Computed values

Compound & Space group & Case & Functional & Magnetic-ion contribution to the states at the poorer edge of the DMFT gap (0 if there is no gap or a wide band sets it) [%] \\
\hline
V$_2$Ni$_3$Sb$_3$ & Imm2 & double counting: fixed, kelvin: 600 & PBEsol+DMFT at 600 K with a fixed double counting & 0.0 \\